Computed values

Within WC, Ti3C (R-3c) (on the lattice of Ti3O) is found to have a density of electronic states g(E) within roughly 0.2 eV on either side of the Fermi level of 0.805 states/eV per atom.
Within SCAN+rVV10, Al3Ge (Fm-3m) is found to have an E_form of 0.1 eV per atom.
Within DFT (PBEsol), BiFr₄AsP₄ (Fmm2) is found to have a volume of 40 A^3/atom.
TiZrNSe (R3m) was studied in DFT (LDA), where its volume equals 14 A^3/atom.
Within hybrid DFT (HSE06), CuAgLaY (F4̄3m) is found to have a calculated band-gap energy of 0.0 eV.
VNbMgO₂F₈ (Cm) (+3.6% uniaxial deformation along [100]) was studied in DFT (LDA), where its E_strain equals 2.073 meV atom⁻¹ and its uniaxial stress σ (positive in tension) equals 1.366 GPa.
NaGeCl3 (R3c) was studied in DFT (PBEsol), where its bulk modulus B equals 8 GPa.
Within DFT (PBEsol), NiIr₅ (P4/mmm) is found to have a density of electronic states g(E) within roughly 0.4 eV on either side of the Fermi level of 1.097 states/eV per atom.
ScIrGa (P-6m2) was studied in DFT (r2SCAN), where its theoretical density equals 10.17 g/cm3, its nearest-neighbor distance averaged over all atoms equals 2.648 Å, its length of lattice vector a equals 4.334 Å, its lattice constant c equals 3.079 Å and its average distance from the Ir site to its 3 nearest neighbors equals 2.503 Å.
Si (Cmcm) was studied in r²SCAN+SOC, where its density of electronic states g(E) within roughly 0.2 eV on either side of the Fermi level equals 0.360 states/eV per atom and its mean Fermi speed equals 15.34 10⁵ m/s.
BaNi2Cd (R-3m) (on the lattice of BaRh2Cd) was studied in hybrid DFT (HSE06), where its density of electronic states g(E) within roughly 0.2 eV on either side of the Fermi level equals 0.450 states/eV per atom and its mean Fermi speed equals 6.624 10⁵ m/s.
Hf8Ir2AgAu (I4/mmm) was studied in optB88-vdW (remark: doubtful: it includes the strain energy of another functional's geometry), where its energy of mixing ΔE_mix (reference states: Hf₄IrAu and Hf₄IrAg, both in space group P4/mmm) equals -0.763 meV atom⁻¹.